Simulation summary

With MS0, we obtain for molybdenum digermanide(0001) surface in P6222, #180 (13.5 Å thick) (remark: doubtful: it includes the strain energy of another functional's geometry) a surface energy of 1.60 J/m².
With SevenNet-0 (machine-learned potential), we obtain for FePt3Ni4(010) surface in Immm, #71 (3.7 Å thick) a surface energy of 1.77 J/m².
Calculations on the (110) surface of rock-salt GaN in Fm-3m (13.4 Å film) with optB88-vdW (remark: doubtful: it includes the strain energy of another functional's geometry) yield a surface energy of 1.83 J/m².
With r2SCAN, we obtain for Ta2Ni3(110) surface in P4/nmm, #129 (6.6 Å thick) a surface energy of 2.41 J/m².
Calculations on Ti8C3N2(110) surface in C2/m, #12 (5.1 Å thick) with PET-MAD-S 1.6 (machine-learned potential) yield a surface energy of 2.59 J/m².
With PBEsol, we obtain for Fe2Mo(10-10) surface in P63/mmc, #194 (12.0 Å thick) a surface energy of 3.36 J/m².
With AM05, we obtain for the (101) surface of Co2Pt3Cu in P4/mmm (5.2 Å film) (remark: doubtful: it includes the strain energy of another functional's geometry) a surface energy of 2.44 J/m².
Calculations on a (010)-oriented surface of lapieite (CuNiSbS3) (11.1 Å thick) with HSE06 yield a surface energy of 0.62 J/m².
With vdW-DF3-opt2, we obtain for delafossite ScCuO2(11-20) surface in R-3m, #166 (9.6 Å thick) (remark: doubtful: it includes the strain energy of another functional's geometry) a surface energy of 1.23 J/m².
With PET-MAD-S 1.6 (machine-learned potential), we obtain for Pb3S2Se(010) surface in P21/m, #11 (6.3 Å thick) a surface energy of 0.53 J/m².
With r2SCAN, we obtain for Cd2HgS2Se(010) surface in Imm2, #44 (6.3 Å thick) a surface energy of 0.38 J/m².
Calculations on the (10-11) surface of SrAg2Te2 in P-3m1 (3.5 Å film) with HSE06 yield a surface energy of 0.27 J/m².
Calculations on indium(I) selenide(0001) surface in P63/mmc, #194 (5.6 Å thick) with r2SCAN yield a surface energy of 0.18 J/m².
With mBEEF, we obtain for La3Zn2Ga(100) surface in Cmmm, #65 (7.8 Å thick) (remark: doubtful: it includes the strain energy of another functional's geometry) a surface energy of 0.75 J/m².
Calculations on Co3Ni(100) surface in I4/mmm, #139 (5.2 Å thick) with PBEsol yield a surface energy of 2.97 J/m².
Calculations on Nb3Au(110) surface in P4/mmm, #123 (11.9 Å thick) with WC (remark: doubtful: it includes the strain energy of another functional's geometry) yield a surface energy of 2.09 J/m².